Simulation summary

We ran DD-PBE0 + transition-state theory with r2SCAN prefactors on oxygen interstitial (O_i) in a-In-Ga-Zn-O with In:Ga:Zn = 3:1:1 (averaged over sites) (remark: a learned potential made the glass; not checked against measurements; it may sooner change its charge at most sites; a lower hop is often missed) and found that its log10 of the excess O²⁻ hopping rate in s⁻¹ over the lowest barrier, charge state -2, at 100 °C is 0.7, its log10 of the excess O²⁻ hopping rate in s⁻¹ over the lowest barrier, charge state -2, at 250 °C is 4.2 and its log10 of the excess O²⁻ hopping rate in s⁻¹ over the lowest barrier, charge state -2, at 400 °C is 6.2.
We ran HSE06 on r2SCAN geometries on an H atom (neighbours In at 1.80 Å (which has 5 O), In at 1.96 Å (5 O); nearest O at 2.47 and 2.48 Å) at an O vacancy with one H 3.5 Å away (charge -1; as H on metal; the missing O was bonded to 2 In and 1 Zn; the metals nearest to the vacant site are In at 1.6 Å, Zn at 1.7 Å, Zn at 1.8 Å, In at 3.6 Å and Zn at 4.0 Å) in a-InGaZnO (In:Ga:Zn = 2:1:2) (remark: such values missed their lab check, which had only other elements; a learned potential made the glass; metals trap two of the electrons, and in HSE06 such forms are almost never as stable as charge +1) and found that its ²H C_Q is 0.079 MHz and its η (EFG) is 0.03.
When Re_In in cubic InP [F4̄3m] (minimum-energy configuration at every charge state) is calculated with HSE, the V_rel (q = 0) is -14.7 Å3, the rate of change of formation energy with (001) in-plane biaxial tensile strain at charge 0 is 59 meV/% and the dE_f/dε (uniaxial stress ∥ [110], tensile ε > 0, q = 0) is 29 meV/%.
We ran rev-vdW-DF2 on the band of the twist of NH2 bonded to Hf and Si (mixed with the rock of NH2 bonded to Hf and Si; the lower in wavenumber of 2 such; one mode per cell) at the reacting site before the step N-HfCl(NH2)2* + NH3 → N-Hf(NH2)3* + HCl (earlier: HfCl4 binds at N-H and loses Cl as HCl, then NH3 replaces the grafted group's Cl with NH2, releasing HCl (twice)) on β-Si₃N₄(0001) surface terminated with 6.0 NH₂ and 6.0 NH per nm² (slab model with a cell area of 1.5 nm²) (remark: not checked against measurements) and found that its infrared band strength per cell for out-of-plane polarisation is 0.0 km/mol.